Computed values

amorphous In-Ga-Zn-O (In:Ga:Zn = 3:2:1), In atom (with a share of the trapped electrons; neighbours O at 2.20, 2.26, 2.28 and 2.36 Å; nearest metal In at 2.95 Å; 1.86 Å from the defect) at an O vacancy holding one H (charge -1; as H on metal; the missing O was bonded to 1 In, 1 Ga and 1 Zn; nearest metals In at 1.9 Å, Ga at 2.0 Å, Zn at 2.4 Å, In at 2.5 Å and Ga at 3.0 Å) by LAK ΔSCF on r²SCAN geometries (remark: not checked against measurements; a learned potential made the glass; it may ionize in a larger cell; metals trap two of the electrons, and in HSE06 such forms are almost never as stable as charge +1; includes a lasting rearrangement of the glass; without the cell's charged background, about 0.2 eV higher per unit of positive charge) → In 3d core-level shift (CLS) from the mean In binding energy in the pristine film -0.41 eV
Ge(100)-(2×1), with one OH and one H on each dimer, and every OH on the same side of the row, etch step (*Ge)2(*GeH)Ge(OH) + HF(g) + HF(g) → (*Ge)(*GeH)GeF(OH) + *GeH + HF(g) (HF breaking the Ge-Ge back bond, with a second HF as the proton's relay), at the Ge that starts bonded to O at 1.80, Ge at 2.44, Ge at 2.45 and Ge at 2.52 Å, whose 2.44 Å bond breaks, 1.28 nm² cell by HSE06-D3(BJ)//r²SCAN+rVV10 (remark: not checked against measurements) → E_coads (both molecules before reaction, negative when bound) -1.55 eV, reaction energy from separated reactants to separated products 0.10 eV, reaction energy ΔE at the most favourable site found (isolated reactants to isolated products) 0.06 eV, energy of the adsorbed products relative to the separated reactants -0.44 eV, desorption energy of the gas-phase product 0.54 eV
amorphous In-Ga-Zn-O (In:Ga:Zn = 1:4:1), O atom (bonded to 2 Ga and 1 Zn; 3.15 Å from the defect) at an O vacancy with one H 2.5 Å away (charge +1; as H on metal; the missing O was bonded to 3 Ga; the metals nearest to the vacant site are Ga at 1.8 Å, Ga at 2.2 Å, Ga at 2.3 Å, Zn at 2.8 Å and Ga at 3.1 Å) by HSE06 on r²SCAN geometries (remark: such values missed their lab check; a learned potential made the glass) → oxygen-17 quadrupolar coupling C_Q 5.31 MHz
oxygen-vacancy–sulfur complex near the interface of a-Al2O3-capped β-Ga2O3(-201), 1.1 Å into the a-Al2O3 from interface 1 by hybrid DFT (HSE06) (remark: one site in one model; a metastable level; the passivant doesn't stay bonded at the defect; includes a wider rearrangement of the stack; this method missed its lab check) → (+4/+3) CTL referenced to the VBM of β-Ga2O3 2.77 eV
4H-SiC(0001), with one OH on each top Si atom, surface O atom (bonded to Si, and to Ti of the adsorbate; level with the adsorbate-free surface's top heavy atom) beside the adsorbed product of the step O-H* + Ti(NMe2)4 → O-Ti(NMe2)3* + HNMe2, coverage 1.02 per nm² by r²SCAN+rVV10 (remark: an idealized termination; the product may have lower forms) → internuclear distance of the oxygen-silicon bond 1.62 Å, surface–adsorbate O–Ti bond length 1.87 Å
wurtzite AlN (P63mc), Be on Al's site next to Ge on Al's site, charge +1, spin 1/2, about C1 symmetry, nucleus: Al with 4 N at 1.86 to 1.90 Å, 1.89 Å from the atom with the most spin by PBEsol on HSE06 geometries → ²⁷Al quadrupolar coupling constant 4.44 MHz, N↑ − N↓ in the atom's Voronoi cell 0.000 electrons
amorphous In-Ga-Zn oxide (In:Ga:Zn = 2:1:2), O atom (bonded to 2 In and 1 Ga; 3.12 Å from the defect) at interstitial H (charge -1; as H on metal; nearest metals Ga at 1.7 Å, In at 1.8 Å, Zn at 3.0 Å, In at 3.0 Å and Zn at 3.1 Å) by HSE06 on r²SCAN geometries (remark: such values missed their lab check; a learned potential made the glass; usually not the lowest form at this charge; includes a lasting rearrangement of the glass) → oxygen-17 quadrupolar coupling C_Q 5.50 MHz
bare CoSi2(111), ending in a Si-Co-Si trilayer, ordered monolayer of the carboxylic acid C9H18O2 (R-COOH → RCOO* + ½ H2, R = octyl) by rev-vdW-DF2 (remark: not checked against measurements; a small difference, which magnifies errors) → ΔE per added molecule (3.28 → 4.10 molecules/nm², ΔE < 0 favorable) -3.0 eV
reaction of H3PO4 with Zr(OH)3–OZr(OH)3 (model compound for ZrO2) that cleaves the Zr–O linkage in aqueous solution, 2 additional explicit waters, etchant concentration 1 mol/L, via initial coordination of the entering group to the metal by PBE0-D3(BJ)/SMD//B3LYP-D4 (remark: this method missed its lab check; includes the metal's uptake of water; the metal may hold too few waters; forms with a further bridge, which can be much lower, were left out) → G(INT3) − G(separated reactants) at 25 °C with the bond intact and a new non-water group bound to the metal -116.2 kJ/mol, ΔG_TS4 relative to the sum of the isolated reactants (Zr-O scission, T = 25 °C) -73.8 kJ/mol, ΔGPC relative to isolated reactants (T = 25 °C) -78.7 kJ/mol
gaseous Ir(OOH)Cl2 by r²SCAN-D4//ωB97X-D3(BJ) (remark: a ground state's spin is unsure; strong spin-orbit coupling is left out) → energy of the singlet state with respect to the triplet state -10.3 kJ/mol
C (Fd-3m), C self-interstitial paired with a C self-interstitial, charge -1, C1 symmetry, local vibrational mode: the 7th highest of 9 found about its light atoms by DFT (r2SCAN) → vibrational frequency in the harmonic approximation 1452 cm⁻¹
CH3NC(CH3)O* dissociation to CH3C(O)NCH2* + H* at the (0001) surface of cobalt by rev-vdW-DF2 (remark: not checked against measurements) → ΔrE for separately adsorbed species 0.01 eV
short-circuited metal-insulator-metal stack (metal: Mo(110), insulator: wurtzite Al0.75Y0.25N(0001)), 8 cation planes thick, ordered alloy with zigzag chains of the rarer cation, bcc Mo strained to fit the film, single domain, planes counted from the interface that the polarization points away from by r²SCAN+rVV10 (remark: not checked against measurements; the electrode is strained by up to 5.1%; an interface reacted) → average cation charge from Bader analysis in cation layer 1 2.25 e, average cation charge from Bader analysis in cation layer 2 2.27 e, average cation charge from Bader analysis in cation layer 3 2.28 e, average cation charge from Bader analysis in cation layer 4 2.27 e, average cation charge from Bader analysis in cation layer 5 2.28 e, average cation charge from Bader analysis in cation layer 6 2.28 e
TiC (Fm-3m), N at a vacancy trap on the Ti sublattice, N with 5 Ti in its coordination shell, host C pushed out of the lattice sites by RPBE on rescaled r²SCAN geometries (remark: not checked against measurements; the lowest interstitial has a host atom off its site, which may take a high barrier to reach; in the undisturbed crystal it would dissolve less, bind to vacancies much more strongly and perhaps move faster; the lone vacancy reconstructs, with host C displaced off the lattice sites) → interstitial N–vacancy binding energy without zero-point correction (positive = attractive) 2.81 eV, vacancy trap binding energy for the nitrogen interstitial (attraction positive, r2SCAN ZPVE included) 2.81 eV
α-cristobalite SiO2(101) with a single-silanol density of 4.9 nm⁻², band of the wag of NH2 bonded to Hf (one mode per cell) at the reacting site after the step O-HfI3* + NH3 → O-HfI2(NH2)* + HI (earlier: HfI4 binds at O-H and loses I as HI), A_cell = 1.6 nm² by DFT (PBEsol) (remark: not checked against measurements; another conformer than in r2SCAN+rVV10; the product may have lower forms; less sure, as it couples to atoms that were held) → IIR per cell (E ⊥ surface) 26 km/mol
bixbyite Y2O3, Zr-for-Y substitution paired with a F-for-O substitution, charge 0, on the Y site with 6 O at 2.25 to 2.33 Å, atom: Zr with 5 O at 2.07 to 2.41 Å, part of the defect by PBEsol ΔSCF on r²SCAN geometries (remark: such values missed their lab check, which had only other elements) → Zr 3d XPS chemical shift vs. Zr on the Y site (q = +1) -1.66 eV